Simulation summary

DFT (r2SCAN) gives monoclinic Sc3HfFe2Co2Sn4 (space group Pm) a ρ of 7.49 g/cm³, a ΔE vs. competing phases of 141 meV per atom, a cohesive energy E_c of 4.54 eV atom⁻¹ and a N(E_F) of 0.50 per eV per atom.